HBr phase III [Cmc21] by rev-vdW-DF2 -> electron effective mass m* 0.37 m₀
tetragonal lead tungstate, +0.5% axial strain in the [001] direction by r2SCAN meta-GGA -> electron effective mass m* 1.02 m₀
Cs4RbCuSb2 [R-3m, no. 166], -1% axial strain in the [1-100] direction by GLLB-SC -> electron effective mass m* 0.26 m₀
BaLuTe2Br [P4/mmm, no. 123] by WC -> electron effective mass m* 0.20 m₀
indium selenide bromide [P2_1/m, no. 11] by r²SCAN+D3(BJ) -> electron effective mass m* 0.22 m₀
Fr5BrClI3 [P1, no. 1], 40% unlike-species pairs, P1 ordering by r2SCAN meta-GGA -> electron effective mass m* 0.34 m₀
SrAu2GeS4 [I222, no. 23] by DFT (PBEsol) -> electron effective mass m* 0.30 m₀
C14H8N2Se3 [Pca21] by MS0 -> electron effective mass m* 2.95 m₀
Cs2TlCl5 [I4mm, no. 107] by WC -> electron effective mass m* 0.73 m₀
K2AcBiS4 [P2/m, no. 10] by r²SCAN-L (remark: doubtful) -> electron effective mass m* 0.46 m₀
Pb2HfTiO6 [P4/mmm, no. 123] by DFT (PBEsol) (remark: doubtful) -> electron effective mass m* 0.73 m₀
Sr4SbPBr2 [P2_1/m, no. 11] by r2SCAN meta-GGA (remark: doubtful) -> electron effective mass m* 0.43 m₀
copper chromium disulfide [P6_3/mmc, no. 194] by PBEsol+SOC -> electron effective mass m* 0.73 m₀
Zn4AlGaO7 [P6_3/mmc, no. 194], ε_biax = -1.5% in the (0001) plane by r2SCAN meta-GGA -> electron effective mass m* 0.25 m₀
niobium pentoxide [P-1, no. 2], at a pressure of 16 GPa by AK13 (remark: doubtful) -> electron effective mass m* 1.45 m₀; vs measured: Nb2O5 (phase not stated) at ambient pressure: electron mass = 3 m_e (density-of-states)
CsAcS2 [P6_3/mmc, no. 194] by DFT (PBEsol) -> electron effective mass m* 0.56 m₀
B8P6SbAs [Amm2, no. 38], -3.6% axial strain in the [001] direction by GLLB-SC -> electron effective mass m* 0.29 m₀
SiO2 [P21], +3% shear strain between [100] and [010] by MS0 -> electron effective mass m* 0.56 m₀; vs measured: SiO2 (amorphous): electron mass = 0.5 m_e (film, tunnelling effective mass, thermally grown thin oxide, Fowler-Nordheim tunnelling)
C20H14N4 [P-1, no. 2] by rVV10 (remark: doubtful: the cell isn't fully relaxed) -> electron effective mass m* 2.40 m₀
C5H8NO3PS [P2_1/c, no. 14] by rVV10 (remark: doubtful) -> electron effective mass m* 7.66 m₀
PtSeO4 [Cmcm, no. 63], at a pressure of 5 GPa by DFT-LDA -> electron effective mass m* 0.57 m₀
CrBrI2 [Cmcm, no. 63] by rVV10 (remark: not the ground state) -> electron effective mass m* 0.63 m₀
Al2SeS [P2_1/m, no. 11] by r²SCAN+D3(BJ) (remark: doubtful) -> electron effective mass m* 0.45 m₀
Cs4CdIn2Cl12 [R-3m, no. 166] by r2SCAN meta-GGA -> electron effective mass m* 0.37 m₀